Computed values

Task: estimate the PET-MAD-S 1.6 (machine-learned potential) result for ordered Cd<sub>0.6</sub>Zn<sub>0.4</sub>O in #166 (under uniaxial strain of +1% in the [0001] direction).
Answer: V/N 11.7 A^3/atom

Q: What does PBEsol give for GaAlSb2 in Pmn21?
A: The V/N is 29.0 A^3/atom.

Q: What does PBE give for ordered W<sub>0.5</sub>Mo<sub>0.5</sub>O<sub>2</sub> in #65?
A: The V/N is 11.2 A^3/atom.

Task: estimate the PBE result for Zr<sub>3</sub>VN in #63.
Answer: V/N 17.3 A^3/atom

Task: estimate the MACE-MPA-0 (machine-learned potential) result for InScO<sub>3</sub> in #12.
Answer: V/N 13.0 A^3/atom

Task: estimate the PBEsol result for ordered AlP<sub>0.5</sub>Sb<sub>0.5</sub> in #160 (under an applied pressure of 6 GPa).
Answer: V/N 22.7 A^3/atom

Task: estimate the EAM (force field) result for Pt<sub>2</sub>NiAg<sub>2</sub>Cu<sub>7</sub> in #25.
Answer: V/N 12.9 A^3/atom

Task: estimate the PET-OMAD-S (machine-learned potential) result for HfNb2N3 in P-3m1.
Answer: V/N 10.8 A^3/atom